Ni5 cluster on Pt(111), no chemical reaction with the support by RPBE (remark: the same calculation in r2SCAN+rVV10 missed its lab check) => relative energy of the upright or heaped isomer with respect to the flat-lying isomer 0.70 eV
amorphous multicomponent oxide with In, Ga and Zn cations in a mole ratio of 3:2:1, In atom (bonded to 5 O and 1 H; to 5 O without the defect; 1.85 Å from the defect) at interstitial H (charge -1; as H on metal; nearest metals Zn at 1.8 Å, In at 1.8 Å, In at 2.7 Å, Zn at 3.3 Å and Zn at 3.3 Å) by r2SCAN (remark: such values missed their lab check, which had only other elements; a learned potential made the glass; usually not the lowest form at this charge) => ¹¹⁵In C_Q -293 MHz, quadrupole asymmetry parameter η 0.24
near-interfacial V_O defect with one H atom added, a-La₂O₃ on a-SiO₂, in the amorphous La₂O₃, 1.8 Å away from interface 1 by HSE06 (remark: one site in one model) => net spin moment, q = 0 1 μB, minimum bond length at the H atom (H–La bond), charge state 0 2.453 angstrom, IAO-based partial atomic charge on H at total charge 0 -0.34 e, largest atomic Hirshfeld spin population, on La, charge state 0 0.17 μB
TiC(100)-supported Bi_2 cluster (bare support), putative global minimum, unreacted with the surface by RPBE (remark: the same calculation in r2SCAN+rVV10 missed its lab check) => energy gain per atom on clustering of isolated adatoms (positive if clustering is favourable) 0.52 eV, reaction energy for cluster(N) → cluster(N−1) + isolated adatom, all adsorbed 1.03 eV, Eb = (E_slab + n E_atom − E_cluster/slab)/n 2.17 eV
*(CH₃)₂NNH₂ → *CH₃N(CH₂)NH₂ + *H on PF₃*-precovered Ir(111), 2.9 PF₃* nm⁻², A = 1.03 nm² by harmonic transition-state theory on optB88-vdW//rev-vdW-DF2 (remark: the same calculation in rev-vdW-DF2 missed its lab check on clean surfaces' barriers; may be too fast, as any rise to the separated fragments isn't counted) => log10(k1/s⁻¹), forward step, T = 200 °C 2.8, log10(k1/s⁻¹), forward step, T = 300 °C 4.5, log10(k1/s⁻¹), forward step, T = 400 °C 5.8
rutile GeO₂ (P4₂/mnm), F substitutional on O (F_O), q = +1 by r2SCAN + T-matrix (remark: not checked against measurements; the defect's scattering is probably a little low; a charged defect's resonance can depend on the cell's size) => first (lowest) phonon-scattering resonance frequency, from phase shifts, whether sharp or broad 8.6 THz
wurtzite AlN (P63mc), B on Al's site next to Hf on Al's site, in its lowest form at each charge by HSE06 (remark: the spin is unsure; not checked against measurements) => ΔEf (q = -1, EF = E_VBM) at a hydrostatic volume change ΔV/V0 = -1.5% 105 meV, ΔEf (q = -1, EF = E_VBM) at a hydrostatic volume change ΔV/V0 = +1.5% -109 meV, formation enthalpy change of the defect in charge state -1 with -2% equibiaxial strain in the (001) plane, Fermi energy at the valence-band edge 474 meV, formation enthalpy change of the defect in charge state -1 with +2% equibiaxial strain in the (001) plane, Fermi energy at the valence-band edge -568 meV, change in defect formation energy at -1% strain under uniaxial stress along [100] for charge state -1, most favorable orientation, Fermi level at the VBM 32 meV, change in defect formation energy at +1% strain under uniaxial stress along [100] for charge state -1, most favorable orientation, Fermi level at the VBM -148 meV
hexagonal SiC (P6₃mc), wurtzite phase, under pure shear stress on the (0001) plane in the [21̄1̄0] direction by r2SCAN => bond distance r_Si–C (bond with the largest elongation, shear strain 38.5%) 1.993 angstrom
amorphous multicomponent oxide with In, Ga and Zn cations in a mole ratio of 1:3:2, O atom (bonded to 1 Ga and 3 Zn; 2.92 Å from the defect) at an O vacancy holding two H (charge 0; as two H on metals; the missing O was bonded to 2 Ga and 2 Zn; nearest metals Zn at 1.9 Å, Ga at 2.0 Å, Ga at 2.1 Å, Zn at 2.4 Å and Zn at 3.4 Å) by r2SCAN (remark: such values missed their lab check; a learned potential made the glass) => ¹⁷O quadrupole coupling constant (C_Q) 3.41 MHz, quadrupole asymmetry parameter η 0.41
rutile SnO$_{2}$ (P4$_{2}$/mnm), Re at the Sn position, charge +2, spin 1/2, about D2h symmetry by r2SCAN on HSE06 geometries => net unpaired spin on all oxygen atoms combined 0.19 electrons, net unpaired spin on all rhenium atoms combined 0.74 electrons, net unpaired spin on all tin atoms combined 0.07 electrons
elementary step (CH₃)₃CNH₂* → (CH₃)₃CNH* + H* on Br-covered Mo(110) with 5.3 preadsorbed Br atoms per nm², A = 1.12 nm² by RPBE//rev-vdW-DF2 (remark: the layer rearranges into a higher form than its reference, and a lower one may exist; the reactant is unbound in this method, so this means little) => forward activation barrier from the adsorbed reactant 1.28 eV
a Si dangling bond (backed by three Si) with added S near the interface of SiO2 on Si0.75Ge0.25(001) strained to Si, 0.8 Å into the Si0.75Ge0.25 from interface 2 by HSE06 (remark: one site in one model; shallow levels aren't counted; a lower structure may be missing; the passivant also bonds to other atoms; the defect moves or rebonds away from this site; a nearby site is lower) => preferred charge state in the p-type limit (Fermi level at the Si₀.₇₅Ge₀.₂₅ VBM) 1 e, equilibrium charge state with EF at the conduction band edge of Si₀.₇₅Ge₀.₂₅ 0.00 e
InP, Se–vacancy defect pair (Se_P–V_In), charge-state-specific ground-state geometry by HSE06 => trap level Et − Ev (-1/-2) 0.70 eV, pressure coefficient of the (-1/-2) transition level relative to the valence band maximum -32 meV/GPa, ∂(E_CBM − ε(-1/-2))/∂P 121 meV/GPa
amorphous phase of Ru₃₀Ta₄₅N₂₅, amorphized by a melt-quench cycle by r2SCAN on PBEsol geometries (remark: a learned potential made the glass) => approximate Ru share of the PDOS at EF 47 %, approximate Ta share of the PDOS at EF 49 %, approximate N share of the PDOS at EF 4 %
amorphous In-Ga-Zn oxide (In:Ga:Zn = 2:1:3), O atom (bonded to 2 In, 1 Ga and 1 Zn; 3.40 Å from the defect) at an O vacancy (charge 0; the missing O was bonded to 3 In and 1 Zn; nearest metals In at 1.7 Å, Zn at 1.9 Å, In at 2.5 Å, In at 2.6 Å and In at 3.2 Å) by LAK on r2SCAN geometries (remark: such values missed their lab check; a learned potential made the glass; includes a lasting rearrangement of the glass) => ¹⁷O quadrupole coupling constant (C_Q) -2.40 MHz
N dangling-bond site backed by two Si with F added, close to the Si₃N₄/polar-Al₀.₂₅Ga₀.₇₅N interfaces, interface 2 between Al₀.₂₅Ga₀.₇₅N (N face, (0001̄)) and amorphous Si₃N₄, 1.8 Å into the Si₃N₄ by HSE06 (remark: one site in one model; the site was built around H, so may be tight; a lower structure may be missing; a nearby site is lower; a lower state of another sort isn't counted; not checked against measurements) => F binding energy at fixed charge state q = 0 (free-atom reference, positive = bound) 2.21 eV, F binding energy at fixed charge state q = -1 (free-atom reference, positive = bound) -0.16 eV
ordered Hf₀.₅Zr₀.₅O₂ (Pc), Sr–H defect pair (Sr_Hf–Hᵢ), polar orthorhombic phase, Hf and Zr in alternate (001) planes, charge 0, spin 1/2, about C1 symmetry, nucleus: O with 2 Hf at 2.04 to 2.14 Å and 1 Zr at 2.17 Å, 4.56 Å from the atom with the most spin by r2SCAN on HSE06 geometries (remark: this charge is never the stable one) => CQ(¹⁷O) 1.31 MHz, site spin magnetisation (Voronoi-cell integration) 0.026 electrons
bare hex-La₂O₃(0001), ordered monolayer of the thiol C12H26S (R-SH → RS* + H*, R = dodecyl, H* on a surface anion) by r2SCAN+rVV10 on rev-vdW-DF2 geometries (remark: not checked against measurements; a small difference, which magnifies errors; at one density or more, includes a rearrangement of the surface) => grafting energy per additional molecule between grafting densities of 2.99 and 3.74 nm⁻² (negative = favourable) -3.7 eV, grafting energy per additional molecule between grafting densities of 3.74 and 4.99 nm⁻² (negative = favourable) -0.2 eV
hexagonal BN, vacancy–H defect pair (V_B–Hᵢ), at the measured lattice, charge -2, atom: N with 2 B at 1.38 Å, 1.5 Å from the defect by HSE06 ΔSCF on r2SCAN geometries (remark: such values missed their lab check) => N 1s core-level shift relative to the perfect crystal -4.52 eV
amorphous multicomponent oxide with In, Ga and Zn cations in a mole ratio of 1:3:6, Ga atom (bonded to 4 O at 1.84 to 1.89 Å), defect-free quenched configuration #5 by r2SCAN with semicore states (remark: such values missed their lab check; a learned potential made the glass) => C_Q(⁷¹Ga) 23.1 MHz
amorphous Ga-Zn mixed oxide with a molar Ga-to-Zn ratio of 1:1, H atom (neighbours Ga at 1.57 Å (which has 3 O), Ga at 1.85 Å (3 O); nearest O at 2.51 and 2.72 Å; H at 2.08 Å) at an O vacancy holding two H (charge 0; as two H on metals; the missing O was bonded to 2 Ga and 1 Zn; nearest metals Ga at 1.7 Å, Ga at 2.0 Å, Zn at 2.4 Å, Zn at 3.0 Å and Zn at 3.3 Å) by r2SCAN (remark: such values missed their lab check, which had only other elements; a learned potential made the glass) => ²H quadrupole coupling constant C_Q 0.101 MHz, quadrupole asymmetry parameter η 0.06
bare TiO₂ anatase (101) surface, surface O atom (bonded to 3 Ti, and to Al of the adsorbate; 1.2 Å below the adsorbate-free surface's top heavy atom) beside the adsorbed product of the step AlMe2* → AlMe* + Me* (earlier: AlMe3 monomer dissociates at its bond to Me), θ = 0.86 nm⁻² by r2SCAN+rVV10 (remark: the product may have lower forms) => shortest O–Ti bond length 2.02 angstrom, longest O–Ti bond 2.09 angstrom, O(surface)-Al(adsorbate) bond distance 1.86 angstrom
amorphous In-Zn mixed oxide with a molar In-to-Zn ratio of 1:1, O atom (bonded to 2 In and 2 Zn; 3.43 Å from the defect) at interstitial H (charge -1; as H on metal; nearest metals Zn at 1.7 Å, Zn at 1.7 Å, Zn at 2.1 Å, In at 3.4 Å and Zn at 3.5 Å) by r2SCAN (remark: not checked against measurements; a learned potential made the glass; usually not the lowest form at this charge; includes a lasting rearrangement of the glass; without the cell's charged background, about 0.2 eV higher per unit of positive charge; with the core hole its sign may differ) => initial-state oxygen 1s core-electron binding energy minus its mean value in the film without defects -0.08 eV, initial-state chemical shift of the O 1s XPS binding energy from the same atom's defect-free value 0.01 eV
bare θ-TaN(0001), ending in Ta, recoil ejection of N from the surface, N recoil perpendicular to and away from the surface, site 1.47 Å below the outermost atom, 6 N–Ta surface bonds, cell area 0.89 nm², 0 K by r2SCAN molecular dynamics (remark: not checked against measurements; r2SCAN probably overstates the slab's magnetism; it probably has to squeeze past another atom) => Eth for recoil ejection 10.8 eV, ratio of threshold recoil energy to frozen-atom removal energy 1.17
Al3Hf (I4/mmm), free-standing 1.41 nm thick (112) film, D022 structure, 6 atomic layers, 300 K, current along [11-1] by RPBE on rescaled r2SCAN geometries (remark: not checked against measurements) => width-normalized ballistic conductance at ΔEF = -0.2 eV 7.05 G₀/nm, width-normalized ballistic conductance at ΔEF = -0.1 eV 6.40 G₀/nm, width-normalized ballistic conductance at ΔEF = +0.1 eV 7.18 G₀/nm, width-normalized ballistic conductance at ΔEF = +0.2 eV 6.23 G₀/nm
gas-phase conversion of SiH₂Cl₂ to SiHBrCl₂ via protonolysis by HBr with release of H₂ by ωB97M-V//ωB97X-D3(BJ) => enthalpy of reaction at 298 K -75.3 kJ mol⁻¹, molar Gibbs energy change on reaction at 100 °C and a pressure of 1 bar -67.8 kJ mol⁻¹, molar Gibbs energy change on reaction at 200 °C and a pressure of 1 bar -66.1 kJ mol⁻¹, molar Gibbs energy change on reaction at 300 °C and a pressure of 1 bar -64.7 kJ mol⁻¹, molar Gibbs energy change on reaction at 400 °C and a pressure of 1 bar -63.4 kJ mol⁻¹
(0001)-oriented α-Al₂O₃ with its surface hydroxylated to 15.3 bridging OH per nm², Al atom (in C2H5Al; bonded to 2 C, and to 2 O of the surface) of the adsorbed product of the step O-AlMe2* + O → O-AlMe(CH2)* + OH (earlier: AlMe3 monomer binds at O-H and loses Me as CH4), θ = 0.73 nm⁻² by PBEsol ΔSCF on r2SCAN+rVV10 geometries (remark: its lab check passed, but had no case like this; the product may have lower forms) => Al 2p3/2 binding energy shift relative to the substrate peak -0.13 eV
S substituting for Ir at the coincidence interface of IrAl(110) with Ta-terminated WC-type TaN(0001), one solute atom per 1.14 nm², matched at 9:16 surface cells, rotated by 5.9°, TaN strained by -0.4% and -4.2% by r2SCAN (remark: this method missed its lab check; an idealized interface, with no sites tried inside the TaN; the host has moments that may be an artifact; the conductor would break within itself first) => effect of solute on work of separation, per solute atom, Rice-Wang (positive = cohesion-enhancing, negative = embrittling), IrAl-side fracture surface carrying the solute -1.67 eV, areal change in work of separation caused by the solute (negative if embrittling), solute on the IrAl fracture surface -0.23 J/m^2
amorphous InGaZnO₄ with 6.9 OH/nm², band of the bend of OH bonded to Ga and In (mixed with the bend of OH bonded to two Zn; the 3rd highest in wavenumber of 3 such; 2 modes per cell) at the reacting site before the step O-H* + O-SiH2(NEt2)* → (O)2SiH2* + HNEt2 (earlier: SiH2(NEt2)2 binds at O-H and loses NEt2 as HNEt2), simulation cell of 1.2 nm² by rev-vdW-DF2 (remark: such values missed their lab check in r2SCAN+rVV10; one small patch, and a learned potential made the glass) => intensity-weighted mean harmonic frequency 756 cm⁻¹
SiGe (F-43m) with Zn on 6.25% of the Si sites (1.5×10²¹ cm⁻³), ordered alloy, periodic array of neutral dopants, at the undoped r2SCAN lattice, no spin-orbit coupling by TASK on r2SCAN geometries (remark: the same calculation in HSE06 missed its lab check) => Drude effective mass for an equal density of holes in the rigid bands of the undoped host 0.364 m₀, unscreened Drude plasma frequency of the pure host with equivalent rigid-band hole doping 3.33 eV
Ge-substituted AlP (F-43m, 1.56% Ge occupancy on the Al site, 3.8×10²⁰ cm⁻³), regularly spaced neutral dopants, constrained to the pristine r2SCAN cell, no SO coupling by TASK on r2SCAN geometries (remark: the same calculation in HSE06 missed its lab check; dopant states pin the Fermi level, so the carrier count is an estimate) => EF − E_VBM 2.573 eV
hexagonal TaSi₂ (P6₂22), Rhᵢ migration by r2SCAN (remark: not checked against measurements) => migration energy along [100] 1.92 eV, Em (3D) 2.24 eV, dissolution energy of Rh at the rate-limiting saddle point (reference: bulk rhodium) 4.15 eV